Computed values

According to r2SCAN, tetragonal NNiY (P42/mmc) has a ΔEf of -1.07 eV per atom. According to r2SCAN, tetragonal B2C2Tm (P4/mbm) has a ΔEf of -0.53 eV per atom. At the r2SCAN level, hexagonal YPdAl (P-62m) shows a ΔEf of -0.90 eV per atom. According to r2SCAN+rVV10, Sc4NI5 (C2/m) has a ΔEf of -1.38 eV per atom. At the r2SCAN level, hexagonal AcAuPt (P-6m2) shows a ΔEf of -1.00 eV per atom. At the r2SCAN+rVV10 level, orthorhombic Li2O11Si5 (Aem2) shows a ΔEf of -2.95 eV per atom. At the r2SCAN level, cubic Be3Ir (Pm-3n) shows a ΔEf of -0.27 eV per atom. According to r2SCAN, stibiocolumbite (NbO4Sb) has a ΔEf of -2.30 eV per atom.